## CuFeCl₃Br (P1, triclinic), Ni_Fe, 1 in 4
TASK results
total spin moment ms of the cell: 2.001 μB
largest local magnetic moment (spin contribution): 3.956 μB

## AsP5 (Cm), sheet, 3 layers
r2SCAN+D3(BJ) results
cleaving energy: 0.5 J/m²

## SnPb₇S₂Se₂Te₄ (I4mm, tetragonal)
HSE06 results
remark: doubtful: it includes the strain energy of another functional's geometry
ΔH_mix relative to Pb₄SSeTe₂ (P4mm) and Sn₄SSeTe₂ (P4mm): 0.495 meV atom⁻¹

## AuCu₂SiS₄ (I-42m, tetragonal), (100)-oriented surface, 5.4 Å film
r2SCAN+SOC results
work function: 6.2 eV

## CuC4N2H4Cl2 (C2/m), sheet, 3 layers
LDA results
E_vac − E_VBM: 5.5 eV

## HgFeC₄N₄S₄ (I-4, tetragonal), Hᵢ (q = 0), 28-atom cell
HSE06 results
average DOS within approximately ±0.4 eV of the Fermi level: 0.001 states/eV per atom
total spin moment ms of the cell: 9 μB
largest local magnetic moment (spin contribution): 3.717 μB

## Pt11In5 (P2/m)
SOGGA11 results
average DOS within approximately ±0.4 eV of the Fermi level: 0.432 states/eV per atom

## Ca₂VIr₃ intermetallic (P6₃/mmc, hexagonal)
PBEsol results
remark: without LO-TO splitting
highest-frequency Γ mode without LO–TO splitting: 281 cm⁻¹

## ordered AlTa₀.₅Nb₀.₅O₄ (Cm, monoclinic), Heᵢ (q = 0), 36-atom cell, from the pure elements
PBEsol results
defect formation energy: 0.2 eV

## ZrSnPt₃Se₁₀ (zirconium tin platinum selenide) (P3m1, trigonal), Bi_Se (site 7 of 10), 1 in 30
r2SCAN+rVV10 results
average DOS within approximately ±0.4 eV of the Fermi level: 0.182 states/eV per atom

## ScRu₂P₂ (scandium ruthenium phosphide) (I4/mmm, tetragonal), (100)-oriented surface, 7.9 Å film
r2SCAN results
average DOS within approximately ±0.2 eV of the Fermi level: 0.489 states/eV per atom

## Au₃CuIn₂ intermetallic (P4mm, tetragonal), Pb_In (next to 6 Au and 4 Cu), 1 in 8
LDA results
average DOS within approximately ±0.4 eV of the Fermi level: 0.320 states/eV per atom

## Fe₄Pt₂Pd₂Ni intermetallic, (100) slab, about 11 Å thick (on the ordered crystal's own axes), with Co for the outermost Pd
r2SCAN results
average DOS within approximately ±0.2 eV of the Fermi level: 0.696 states/eV per atom
spin polarization near EF: -49.89 %
largest local magnetic moment (spin contribution): 3.153 μB

## AgAlTe2 (I-42d), Cl substituting for Te, 1 in 16
r2SCAN results
unit-cell parameter a: 6.378 Å
lattice constant c: 12.15 Å
mean dopant–neighbour distance over the 4 closest atoms: 2.920 Å
lattice volume change on a per-atom basis: 0.470 %

## YNi₄As₂ (yttrium nickel arsenide) (P4₂/mnm, tetragonal), (001)-oriented surface, 3.7 Å film
LDA results
work function: 4.4 eV

## TiRh₅ intermetallic (Cmmm, orthorhombic)
PBEsol results
formation energy from the elements: -0.4 eV atom⁻¹